Calculated properties

We ran DD-RSH-CAM on S on Zn's site in defect chalcopyrite ZnGa2S4 (I-4) and found that its E(4+/3+) - E_VBM is 0.07 eV, its E_CBM - E(4+/3+) is 4.08 eV, its E(+/0) - E_VBM is 1.06 eV, its E_CBM - E(+/0) is 3.10 eV, its E(0/2−) - E_VBM is 2.58 eV and its E_CBM - E(0/2−) is 1.57 eV.

We ran r2SCAN+rVV10 with HSE06 band edges on F on the Se site in NaCl-type CaSe (in the growth regime where the defect forms most readily) and found that its formation energy with the Fermi level at midgap is 0.10 eV.